r2SCAN+rVV10 gives CsPbAs (space group #31) a magnetic moment of 0.00 Bohr magnetons per atom. GGA-PBE predicts that NpRu₂Si₂ (space group #139) has a D_calc of 9.85 g/cc, a decomposition energy ΔEd (compound minus competing phases) of -61 meV per atom, a cohesive energy Ec of 6.16 eV/atom and an electronic DOS g(EF) of 0.75 per eV per atom.